Simulation summary

Crystal; Symmetry; System; Method; Remark; Result
Nb₂W₂As₃P₅; Cm; +2% uniaxial deformation along [010]; TPSS; doubtful: the average over energy may be far from the value at the Fermi level itself, and can even change the other way; electronic density of states near the Fermi level (within about 0.4 eV) 0.318 states/eV per atom
GeSi₂O₆; C2; -1% isotropic strain within the (001) plane; hybrid DFT (HSE06); -; calculated Eg 6.84 eV
GeSi₅N₈; Pm; +2% equibiaxial strain in (001), other strain components zero; DFT (PBEsol); -; "mean nearest-neighbour (NN) spacing 1.760 Å; shortest Ge–neighbor distance in the first coordination shell 1.821 Å; d_max from Ge to its first coordination shell 1.857 Å"
YPt5; P6/mmm; -; DFT (LDA); -; V/N 17.4 Å3/atom